Calculated properties

We ran DFT (PBEsol) on substitutional Ag on the Nb site at the 1/2⟨111⟩ edge dislocation in columbium (space group Im-3m, cubic) (Burgers vector 1/2⟨111⟩, line along ⟨112⟩, glide plane (110), one defect per 8.0 Å of line) and found that its distance of the lowest-energy site from the dislocation core centre is 0.8 Å. When the Al vacancy at the perfect basal screw dislocation in aluminium nitride (space group P63mc, hexagonal) (Burgers vector 1/3⟨11-20⟩, line along ⟨11-20⟩, core structure: shuffle set, in the middle of a six-membered ring, one defect per 12.4 Å of line) is calculated with r2SCAN meta-GGA, the distance r from the core center, most stable site, charge state -1 is 1.4 Å. We ran r2SCAN meta-GGA on the Si vacancy at the vacancy-type Frank partial in elemental silicon (space group Fd-3m, cubic) (Burgers vector 1/3⟨111⟩, line along ⟨110⟩, fault plane (111), core structure: 5/7 ring, with every atom fourfold, one defect per 15.4 Å of line) and found that its distance r from the core center, most stable site, charge state 0 is 1.4 Å.